First-principles data

At the r2SCAN+rVV10 level, the (010) surface of Ta2FeIrGeSb (space group Pmn21) (no spin) shows an E_surf of 2.5 J/m^2.

At the DFT-r2SCAN level, Ca₂Cu₂Ga(011) (space group Immm, orthorhombic) shows an E_surf of 0.8 J/m^2.

According to DFT-r2SCAN, PdPt₅(151) (space group Cmmm, orthorhombic) has an E_surf of 1.8 J/m^2.

At the r2SCAN+rVV10 level, CuPd₂WTe₄(102) (space group P4̄2m, tetragonal) shows an E_surf of 0.7 J/m^2.

At the DFT-r2SCAN level, HfZrC₂(100) (space group Fd3̄m, cubic) shows an E_surf of 1.8 J/m^2.

According to DFT-r2SCAN, the (1-11) surface of Sc17Ti4Ta4C21 (space group P-1) has an E_surf of 2.1 J/m^2.

At the DFT-r2SCAN level, Ba₆Pt₅Te₁₁(001) (space group C2/m, monoclinic) shows an E_surf of 0.1 J/m^2.

According to DFT-r2SCAN, MgSi₂O₅(001) (space group Pbcn, orthorhombic) has an E_surf of 1.0 J/m^2.

According to DFT-r2SCAN, Hf₇Ta₅N₁₈(0001) (space group P3, trigonal) has an E_surf of 2.0 J/m^2.

At the DFT-r2SCAN level, Ta₂FeOsAl₂(311̄) (space group C2/m, monoclinic) shows an E_surf of 2.6 J/m^2.

According to r2SCAN+rVV10, the (110) surface of Zn3BeSe4 (space group I-42m) has an E_surf of 0.6 J/m^2.

According to r2SCAN+rVV10, AcO(101̄1) (space group R3̄m, rhombohedral) has an E_surf of 0.7 J/m^2.

According to DFT-r2SCAN, HfNb₅C₆(131) (space group C2/m, monoclinic) has an E_surf of 1.6 J/m^2.

At the DFT-r2SCAN level, Mn₂Au₂OS₃(112̄2) (space group P3m1, trigonal) shows an E_surf of 0.6 J/m^2.

According to DFT-r2SCAN, Mn₂C(110) (space group Pnnm, orthorhombic) has an E_surf of 1.9 J/m^2.

According to DFT-r2SCAN, Pt₉Al(0001) (space group P6̄2m, hexagonal) has an E_surf of 1.5 J/m^2.

According to DFT-r2SCAN, MgRh₂Ga(202̄1) (space group P6₃/mmc, hexagonal) has an E_surf of 1.6 J/m^2.

At the DFT-r2SCAN level, Li₅Ag₄CuSc₆In₄O₂₀(203) (space group C2/m, monoclinic) (remark: may be polar) shows an E_surf of 1.1 J/m^2.

At the DFT-r2SCAN level, the (111) surface plane of Ca₄Al₆O₁₂(O₂) (space group Fmm2, orthorhombic) (remark: perhaps lowered by a distortion) shows an E_surf of 1.5 J/m^2.

According to DFT-r2SCAN, the (210) surface of spinel CdGa2O4 (space group Fd-3m) (remark: may be polar) has an E_surf of 1.4 J/m^2.

According to DFT-r2SCAN, Ca₂₇SiC₂₆Se₉(202̄1) (space group P3m1, trigonal) (remark: may be polar) has an E_surf of 0.8 J/m^2.

According to DFT-r2SCAN, La₈Ta₇SiO₃₁F(111) (space group P1, triclinic) has an E_surf of 1.1 J/m^2.

According to DFT-r2SCAN, the (001) surface of Ba3Ru2O9 (space group Cmcm) has an E_surf of 0.3 J/m^2.

At the DFT-r2SCAN level, PaPt₅Al(113) (space group P4/mmm, tetragonal) shows an E_surf of 1.6 J/m^2.

According to DFT-r2SCAN, Ta₇Rh₂₄Pt₉(0001) (space group P6̄m2, hexagonal) has an E_surf of 1.5 J/m^2.

At the DFT-r2SCAN level, HgSb₂O₆(0001) (space group P3̄1m, trigonal) (another cut) (remark: may be polar) shows an E_surf of 1.3 J/m^2.

According to DFT-r2SCAN, Sc₂Hf₂ZrGe₃(011) (space group Cmcm, orthorhombic) has an E_surf of 1.6 J/m^2.

At the DFT-r2SCAN level, Cd₂TeSe(011̄8) (space group R3m, rhombohedral) shows an E_surf of 0.3 J/m^2.

According to DFT-r2SCAN, the (011) surface of KTaTeO6 (space group Imma) has an E_surf of 0.9 J/m^2.

According to DFT-r2SCAN, SrPd₅(213̄0) (space group P6/mmm, hexagonal) has an E_surf of 1.4 J/m^2.

According to DFT-r2SCAN, SrCaPrSbO₆(1̄12) (space group P1̄, triclinic) has an E_surf of 1.1 J/m^2.

According to DFT-r2SCAN, the (111̄) surface plane of sodium germanate (Na₂GeO₃) (space group Cc, monoclinic) has an E_surf of 0.8 J/m^2.